DFT results

Compound  Space group  System  Functional  Remark  Result
Ru2Co3  -  slab cut parallel to the (100) plane, about 11 Å thick ({211} on the underlying cubic axes)  PBEsol  doubtful  magnetic moment 0.45 μB per atom
triclinic Ta10CuPd  P-1  -  LDA  doubtful: it includes the strain energy of another functional's geometry  energy of mixing from Ta5Cu and Ta5Pd in the C2/m structure 7.046 meV/atom
monoclinic ZnCd3Hg6S2Te8  Cm  -  PBEsol  -  formation energy -0.26 eV per atom
PbZrF6  -  slab cut parallel to the (110) plane, about 9 Å thick, with Br for the outermost F  HSE03  -  electron affinity 3.40 eV
orthorhombic HgZn4STe4  Imm2  -  HSE06  -  volume 28.2 Å³ per atom
orthorhombic Sc14HfTi  Amm2  neutral Sc vacancy (V_Sc) (site 7 of 7), 32-atom cell, from the pure elements  r2SCAN+SOC  doubtful: it includes the strain energy of another functional's geometry  formation energy 2.35 eV
orthorhombic Cs2Rb2Na8As3P  Fmm2  -  SevenNet-0 (machine-learned potential)  doubtful: it relaxed to a cell whose proportions differ from the given one's by over 8%  volume 34.1 Å³ per atom
orthorhombic La2ZrScBiSb  Imm2  -  r2SCAN  -  bulk modulus 66 GPa